DFT results

## Ru(0001) (clean surface), reaction RuO4 → RuO4* (between the inhibitors) at a full inhibitor layer of hexafluoroacetylacetone (enol) (bound by Hhfac → C5HO2F6* + ½ H2; 2.5 per nm²), lateral cell area: 1.57 nm²
rev-vdW-DF2//r2SCAN+rVV10 results
remark: not checked against measurements
reaction energy (from the separated reactants to the adsorbed products): -2.54 eV

## diamond cubic Si, Ni substitutional, charge -1, spin 1/2, about Cs symmetry, nucleus: Ni with 4 Si at 2.23 to 2.27 Å, part of the defect and with the most spin
PBEsol on HSE06 geometries results
remark: transition-metal guests' couplings missed their lab check; not the lowest state that a search found; the ground state is unsure; much of the isotropic part may be the PAW potential's error; the orbital term is left out, and may be large
isotropic ⁶¹Ni hyperfine coupling a: 6.17 MHz